First-principles data

a-GaZnO (Ga:Zn = 1:1), Ga atom (bonded to 4 O; 3.99 Å from the defect) at an O vacancy holding one H (charge -1; as H on metal; the missing O was bonded to 2 Ga and 2 Zn; nearest metals Ga at 1.1 Å, Ga at 1.7 Å, Zn at 2.3 Å, Zn at 2.4 Å and Zn at 3.5 Å)
functional: DFT (r2SCAN)
remark: such values missed their lab check; a learned potential made the glass; metals trap two of the electrons
⁷¹Ga quadrupolar coupling constant C_Q: 19.9 MHz
EFG tensor asymmetry: 0.86

amorphous indium gallium zinc oxide with an atomic ratio of In:Ga:Zn = 2:3:1, Ga atom (bonded to 4 O; 3.28 Å from the defect) at interstitial H (charge +1; as a hydroxyl; nearest metals In at 2.5 Å, In at 2.6 Å, In at 2.8 Å, In at 2.9 Å and Ga at 3.1 Å)
functional: LAK on r²SCAN geometries
remark: such values missed their lab check; a learned potential made the glass
⁷¹Ga quadrupolar coupling constant C_Q: -30.0 MHz

a-GaZnO (Ga:Zn = 5:1), Ga atom (bonded to 4 O; 3.16 Å from the defect) at an O vacancy (charge 0; the missing O was bonded to 3 Ga; nearest metals Ga at 1.5 Å, Ga at 1.5 Å, Ga at 2.0 Å, Ga at 3.2 Å and Zn at 3.3 Å)
functional: DFT (r2SCAN)
remark: such values missed their lab check; a learned potential made the glass
⁷¹Ga quadrupolar coupling constant C_Q: 16.7 MHz
EFG tensor asymmetry: 0.85

a-GaZnO (Ga:Zn = 2:1), Ga atom (bonded to 5 O at 1.84 to 2.00 Å), defect-free, quenched sample 8
functional: HSE06 on r²SCAN geometries
remark: such values missed their lab check; a learned potential made the glass
⁷¹Ga quadrupolar coupling constant C_Q: 15.4 MHz

amorphous indium gallium zinc oxide with an atomic ratio of In:Ga:Zn = 3:2:1, Ga atom (bonded to 6 O at 1.88 to 2.25 Å), defect-free, quenched sample 5
functional: DFT (r2SCAN)
remark: such values missed their lab check; a learned potential made the glass
⁷¹Ga quadrupolar coupling constant C_Q: -14.6 MHz
EFG tensor asymmetry: 0.64

a-InGaO (In:Ga = 3:1), Ga atom (bonded to 5 O; to 6 O without the defect; 2.27 Å from the defect) at an O vacancy (charge +2; the missing O was bonded to 2 In and 1 Ga; nearest metals In at 2.3 Å, Ga at 2.3 Å, In at 2.4 Å, Ga at 3.2 Å and In at 3.4 Å)
functional: DFT (r2SCAN)
remark: such values missed their lab check; a learned potential made the glass; includes a lasting rearrangement of the glass
⁷¹Ga quadrupolar coupling constant C_Q: -22.9 MHz
EFG tensor asymmetry: 0.63

a-InGaO (In:Ga = 1:2), Ga atom (bonded to 5 O; 3.81 Å from the defect) at an O vacancy (charge +2; the missing O was bonded to 3 Ga; nearest metals Ga at 1.8 Å, Ga at 2.1 Å, Ga at 2.8 Å, In at 3.1 Å and Ga at 3.5 Å)
functional: HSE06 on r²SCAN geometries
remark: such values missed their lab check; a learned potential made the glass
⁷¹Ga quadrupolar coupling constant C_Q: -10.4 MHz

amorphous Ga2O3, Ga atom (bonded to 5 O; 2.94 Å from the defect) at interstitial H (charge -1; as a hydroxyl; nearest metals Ga at 2.4 Å, Ga at 2.6 Å, Ga at 2.8 Å, Ga at 2.8 Å and Ga at 2.9 Å)
functional: HSE06 on r²SCAN geometries
remark: such values missed their lab check; a learned potential made the glass; metals trap two of the electrons
⁷¹Ga quadrupolar coupling constant C_Q: 20.2 MHz

amorphous In-Ga oxide (In:Ga = 1:1), Ga atom (bonded to 4 O at 1.85 to 1.89 Å), defect-free, quenched sample 6
functional: DFT (r2SCAN)
remark: such values missed their lab check; a learned potential made the glass
⁷¹Ga quadrupolar coupling constant C_Q: -6.6 MHz
EFG tensor asymmetry: 0.26

a-InGaO (In:Ga = 2:1), Ga atom (bonded to 4 O; 2.64 Å from the defect) at interstitial H (charge +1; as a hydroxyl; nearest metals In at 2.5 Å, In at 2.6 Å, Ga at 2.6 Å, In at 3.0 Å and In at 3.3 Å)
functional: DFT (r2SCAN)
remark: such values missed their lab check; a learned potential made the glass
⁷¹Ga quadrupolar coupling constant C_Q: 5.9 MHz
EFG tensor asymmetry: 0.67

amorphous indium gallium zinc oxide with an atomic ratio of In:Ga:Zn = 1:2:1, Ga atom (bonded to 4 O; 3.61 Å from the defect) at an O vacancy holding two H (charge +2; as one H on metal and a hydroxyl; the missing O was bonded to 1 In, 1 Ga and 1 Zn; nearest metals Zn at 1.9 Å, Ga at 2.1 Å, In at 2.9 Å, Ga at 3.3 Å and Ga at 3.3 Å)
functional: LAK on r²SCAN geometries
remark: such values missed their lab check; a learned potential made the glass; the sign means little, as η is near 1
⁷¹Ga quadrupolar coupling constant C_Q: 7.7 MHz

a-GaZnO (Ga:Zn = 1:5), Ga atom (bonded to 5 O; to 4 O without the defect; 3.72 Å from the defect) at an O vacancy holding two H (charge 0; as two H on metals; the missing O was bonded to 1 Ga and 3 Zn; nearest metals Zn at 1.6 Å, Ga at 2.0 Å, Zn at 2.2 Å, Zn at 2.3 Å and Ga at 3.3 Å)
functional: HSE06 on r²SCAN geometries
remark: such values missed their lab check; a learned potential made the glass
⁷¹Ga quadrupolar coupling constant C_Q: 8.5 MHz